Within PBEsol, AsIrTe [Pmn2₁, #31] is found to have a heat of formation of -0.42 eV/atom.
Within SevenNet-l3i5 (machine-learned potential), O₂Sc₂Se [P3̄m1, #164] is found to have a heat of formation of -2.92 eV/atom.
Within r2SCAN+rVV10, Hf2Ti2SSe7 [P3m1] (remark: doubtful: it includes the strain energy of another functional's geometry) is found to have a heat of formation of -1.46 eV/atom.
Ge₂SiSn₃ [P3m1, #156] was studied in HSE06 (remark: doubtful: it includes the strain energy of another functional's geometry), where its heat of formation equals 0.14 eV/atom.
CGaRe₂ [P6₃/mmc, #194] was studied in PBEsol, where its heat of formation equals 0.28 eV/atom.
Au₃Mn₂Ni₃ [Pmmm, #47] was studied in r2SCAN, where its heat of formation equals -0.18 eV/atom.
NiSi₃Zr [Cmmm, #65] was studied in MACE-MPA-0 (machine-learned potential), where its heat of formation equals -0.62 eV/atom.
Within r2SCAN, IrRh₄ [R3̄m, #166] is found to have a heat of formation of -0.01 eV/atom.
Within PBEsol, double perovskite strontium aluminum niobate is found to have a heat of formation of -3.15 eV/atom.
S₃SeSn₄Te₄ [Cm, #8] was studied in SevenNet-l3i5 (machine-learned potential) (remark: doubtful: it includes the strain energy of another functional's geometry), where its heat of formation equals -0.19 eV/atom.
Cr₃Ni₅ [Cmmm, #65] was studied in PBEsol (remark: doubtful), where its heat of formation equals 0.03 eV/atom.
Hf₅Ru [P4/mmm, #123] was studied in BEEF-vdW (remark: doubtful: it includes the strain energy of another functional's geometry), where its heat of formation equals -0.21 eV/atom.
CdS₅Se₃Zn₇ [P3m1, #156] was studied in PBEsol, where its heat of formation equals -0.72 eV/atom.
Rb2In2PbSn [P4mm] was studied in r2SCAN, where its heat of formation equals -0.31 eV/atom.
Within HSE06, GaRu₂Sc₃ [P4/mmm, #123] is found to have a heat of formation of -0.80 eV/atom.
Within HSE06, O₄Sn₂Ti [P4₂/mbc, #135] is found to have a heat of formation of -2.07 eV/atom.
InAl3As3Sb [Amm2] was studied in PBEsol, where its heat of formation equals -0.28 eV/atom.
Co₃Ir₃Mo₂ [P6̄m2, #187] was studied in PET-OMat-S (machine-learned potential), where its heat of formation equals -0.20 eV/atom.
Within HSE06, AuCu₂In₈Pd [I4/mmm, #139] is found to have a heat of formation of -0.23 eV/atom.
MgYPd [P-62m] was studied in PBEsol, where its heat of formation equals -0.67 eV/atom.
Within N12, Al₄BaPbSe₄Te₄ [C222, #21] is found to have a heat of formation of -0.74 eV/atom.
Within SevenNet-0 (machine-learned potential), FO₂RbSe [P2₁/m, #11] is found to have a heat of formation of -1.59 eV/atom.
Mo₂PtSe₄Te₂ [P6̄m2, #187] was studied in r2SCAN (remark: doubtful: it includes the strain energy of another functional's geometry), where its heat of formation equals -0.46 eV/atom.
Pb₂SSe₃Zn₂ [Cm, #8] was studied in SCAN+rVV10, where its heat of formation equals -0.52 eV/atom.
Ag₂AlGaTe₆Zn₂ [P1, #1] was studied in r2SCAN, where its heat of formation equals -0.43 eV/atom.
Within LAK, IrTl2BiO8 [Cmmm] (remark: doubtful: it includes the strain energy of another functional's geometry) is found to have a heat of formation of -0.87 eV/atom.
LuNi2Si3 [I4/mmm] was studied in MS1 (remark: doubtful: it includes the strain energy of another functional's geometry), where its heat of formation equals -0.59 eV/atom.
Within PBEsol, C₂La₃Sn [I4/mmm, #139] is found to have a heat of formation of -0.10 eV/atom.
Within PBEsol, Ni5CuSb2 [R3m] (R3m order with 25% unlike pairs) is found to have a heat of formation of -0.03 eV/atom.
Within PBEsol, AgGa4AlSe8 [P-42m] is found to have a heat of formation of -0.56 eV/atom.
Y3InS6 [Cmc21] was studied in PET-MAD-S 1.6 (machine-learned potential), where its heat of formation equals -2.03 eV/atom.
Al₂AsIn₃Sb₄ [C2, #5] was studied in r2SCAN, where its heat of formation equals -0.29 eV/atom.